DFT results

IrSbTe in Pca21, (100) surface, t_film = 12.8 Å by HSE06@PBE → E_vac − E_CBM 4.5 eV
wurtzite CdSe in P63mc, (11-20) surface, 8.6 Å film by DFT-PBEsol → E_vac − E_CBM 4.3 eV [experiment: CdSe (hexagonal, P63mc): electron affinity 4.95 eV]
ordered Sn0.5Ge0.5O2 in P21/c, (010) surface, t_film = 9.4 Å by PBE0@PBE → E_vac − E_CBM 6.0 eV
InGaPAs in P3m1, (11-20) surface, 4.1 Å film by HSEsol → E_vac − E_CBM 3.5 eV
ordered In0.5Ga0.5Sb in P3m1, (11-20) surface, t_film = 4.5 Å by DFT-PBEsol → E_vac − E_CBM 3.6 eV
LiBiBr4 in C2/m, sheet, 2L by HSE06@PBE → E_vac − E_CBM 4.2 eV
hexagonal GeO2, (0001) surface, t_film = 5.7 Å by HSE06@PBE → E_vac − E_CBM 5.7 eV
CdZnO2 in P3m1, (11-20) surface, 8.4 Å film by DFT-PBEsol → E_vac − E_CBM 5.0 eV